| Compound | Symmetry | Case | Theory | Remark | Result |
|---|---|---|---|---|---|
| gas-phase reaction SiH3(NiPr2) + HF → SiH3F + HNiPr2 | - | - | transition-state theory on PBE0-D3(BJ) | not checked against measurements; the barrier from the reactants' complex may be much higher | log10 of the effective first-order rate constant in s⁻¹ for 100 Pa of coreactant at 200 °C 1.1; log10 of the effective first-order rate constant in s⁻¹ for 100 Pa of coreactant at 300 °C 1.2; log10 of the effective first-order rate constant in s⁻¹ for 100 Pa of coreactant at 400 °C 1.3 |
| amorphous InGaZnO4 | - | O atom (bonded to 1 In, 1 Ga and 2 Zn at 1.93 to 2.16 Å), defect-free, quenched sample 6 | LAK on r2SCAN geometries | such values missed their lab check; a learned potential made the glass | ¹⁷O C_Q -1.04 MHz |
| Si4O5N2 in non-crystalline form | - | reaction Si-N + HF → Si-F + H-N of one molecule with one Si-N bond, at one 1.62 Å bond picked for a low transition state, with the attacked Si bonded to 4 N, and the leaving N to 2 Si at an angle of 142° to the bond | transition-state theory on r2SCAN+rVV10 | not checked against measurements; a learned potential made the glass; the attacked bond doesn't fully break; no tunnelling or back reaction | log10(A/s⁻¹) at 25 °C (ZPE term included in A) 13.6; base-10 logarithm of the unimolecular rate constant in s⁻¹ for reaction of the pre-reactive complex at 400 °C 11.0; lg r at 400 °C (reaction frequency r per bond in s⁻¹, gas uptake equilibrated at 1 bar) 8.2; log10(A/s⁻¹) at 400 °C (ZPE term included in A) 12.9; base-10 logarithm of the unimolecular rate constant in s⁻¹ for reaction of the pre-reactive complex at 900 °C 11.6; lg r at 900 °C (reaction frequency r per bond in s⁻¹, gas uptake equilibrated at 1 bar) 7.2 |
| surface reaction CHOH_ads → CH_ads + OH_ads at the Ni/Si-terminated (111) surface of NiSi | - | - | harmonic transition-state theory on optB88-vdW//rev-vdW-DF2 | the same calculation in rev-vdW-DF2 missed its lab check on barriers | log10 of the forward rate coefficient in s⁻¹ at 200 °C 12.8; log10 of the forward rate coefficient in s⁻¹ at 300 °C 12.9; log10 of the forward rate coefficient in s⁻¹ at 400 °C 12.9; log10 of the site-normalized backward rate constant in s⁻¹ at unit coverages, 300 °C -3.5 |
| isolated Ru adatom on Ta(110) with 25% Bi in the top layer | - | - | r2SCAN+rVV10 | a lower site may have been missed; the adatom is metastable, as it's lower once it enters or rearranges the surface; probably depends on the cell's size; the added element's arrangement is assumed | energy change when the adatom swaps with a surface atom 0.554 eV |
| β-Ga2O3 | C2/m | O-site vacancy (VO), on the O site with 3 Ga neighbours at a mean 1.87 Å, net spin 1 μB at charge +1 and 0 μB at charge 0, in a metastable form at charge +1 | HISS | one charge is never the lowest (negative U); such barriers missed their lab check, and real ones can be far lower | electron capture barrier from Marcus theory (initial charge state +1) 0.23 eV |
| complex of one oxygen vacancy and 2 hydrogen atoms near the a-HfO2/a-InGaZn4O7 interface | - | 0.9 Å into the amorphous InGaZn4O7 from interface 2 | DFT (r2SCAN) | one site in one model; a nearby site is lower; a lower state of another sort isn't counted; a lower structure may be missing; the passivant doesn't stay bonded at the defect; not checked against measurements | EB (bound if positive) relative to 2 separate interstitial H atoms at 5.8 Å in a-InGaZn4O7, for EF = E_VBM(a-InGaZn4O7) 0.86 eV |
| Mo-Ni compound MoNi3 | Pmmn | r2SCAN structure, axes a < c < b | PBEsol + Boltzmann transport with a constant relaxation time | the same calculation in r2SCAN missed its lab check on Hall coefficients for a constant mean free path; a component's sign depends on the scattering that is assumed; so anisotropic that a polycrystal's value can lie far from the mean | normal Hall coefficient at 295 K (low field along a, negative for n-type conduction) 3.12 ×10⁻¹⁰ m³/C; initial slope dρ_H/dB of the ordinary Hall resistivity for B ∥ b at 295 K (negative if electron-like) 1.75 ×10⁻¹⁰ m³/C; weak-field ordinary Hall constant at 295 K for a c-axis field (positive if hole-like) 0.784 ×10⁻¹⁰ m³/C; orientationally averaged weak-field ordinary Hall coefficient at 295 K 1.88 ×10⁻¹⁰ m³/C |
| Al/Ir-terminated IrAl(110) with adsorbed Al(CH2CHCH2)(C2H5)2 | - | - | rev-vdW-DF2 | this method missed its lab check | adsorption energy E_ads (negative = bound) -2.94 eV; formation energy E_f with respect to solid aluminum and gaseous CH4 and H2 3.22 eV |
| titanium silicide (TiSi2) | Fddd | C54 structure, axes b < a < c, in tension along [101], other stresses relaxed | DFT (r2SCAN) | - | small-strain Young's modulus 223 GPa |
| perovskite KTaO3 | - | (001) film at +1% biaxial strain, space group Amm2, pseudocubic axes a ≤ b, single domain at 0 K and fixed strain | r2SCAN+rVV10 with PBEsol's Born charges and ε∞ | this method missed its lab check; the cell is polar, so this may be a frozen ferroelectric's response; the soft mode is very sensitive to the pseudopotentials | minimum eigenvalue of the total (electronic + ionic) dielectric tensor 87.5; principal static dielectric constant ε2 (ε1 ≤ ε2 ≤ ε3) 100; ε_static (largest eigenvalue) 143 |
| CF on hydroxylated α-cristobalite SiO2(101) with 4.9 Q3 silanols per nm² | - | coverage 0.61 per nm², intact | ωB97M-V//r2SCAN+rVV10 | the same calculation in r2SCAN+rVV10 missed its lab check; at best metastable, as a reacted form is lower in r2SCAN+rVV10 | adsorption energy (negative if bound) -0.13 eV |
| amorphous In-Ga-Zn-O (In:Ga:Zn = 2:2:1) | - | O atom (bonded to 2 In, 1 Ga and 1 Zn; 3.21 Å from the defect) at interstitial H (charge -1; as H on metal; nearest metals Zn at 1.8 Å, In at 1.8 Å, Ga at 2.5 Å, Ga at 3.1 Å and In at 3.2 Å) | HSE06 on r2SCAN geometries | such values missed their lab check; a learned potential made the glass; usually not the lowest form at this charge; the sign means little, as η is near 1 | ¹⁷O C_Q 2.03 MHz |
| step in which adsorbed CH3CO and adsorbed O react to give adsorbed CH2CO and adsorbed OH on Ru(0001) | - | - | rev-vdW-DF2 | the barrier may be too low, as DFT didn't follow the whole path | transition-state C–H bond length for the bond being broken 1.61 Å; hydrogen-oxygen distance in the activated complex (bond being formed) 1.10 Å; imaginary frequency of the transition state (magnitude, rigid slab) 408 cm-1; Bader charge on the adsorbate in the transition state (net) -1.15 e; zero-point vibrational energy correction to the forward reaction barrier -0.13 eV |
| beta-Si3N4 | P6_3/m | Rh-on-Si substitution (RhSi), net spin 3 μB at charge -2 and 2 μB at charge -3, in a metastable form at charge -3 | DD-r2SCAN | one charge is never the lowest (negative U); from an extrapolated curve; such barriers missed their lab check, and real ones can be far lower | classical electron capture barrier at charge -2 from the configuration coordinate diagram 0.16 eV |
| O diffusion in the Mo bulk | - | - | DFT-PBEsol | the same calculation in r2SCAN missed its lab check; the saddle lies below the minimum in this method, so it's no true barrier | migration barrier of the interstitial O -0.07 eV |